formula	space group	system	method	E<sub>b</sub> for (Mg<sub>Hf</sub>-V<sub>O</sub>)<sup>0</sup> formed from Mg<sub>Hf</sub><sup>2-</sup> + V<sub>O</sub><sup>2+</sup> (isolated defects minus complex) [eV]	E<sub>b</sub> for (Mg<sub>Hf</sub>-V<sub>O</sub>)<sup>1-</sup> formed from Mg<sub>Hf</sub><sup>2-</sup> + V<sub>O</sub><sup>1+</sup> (isolated defects minus complex) [eV]	E<sub>b</sub> for (Mg<sub>Hf</sub>-V<sub>O</sub>)<sup>2-</sup> formed from Mg<sub>Hf</sub><sup>2-</sup> + V<sub>O</sub><sup>0</sup> (isolated defects minus complex) [eV]
monoclinic HfO2	P21/c	Mg on Hf's site next to a vacancy of O	DFT (r2SCAN)	1.73	0.95	0.01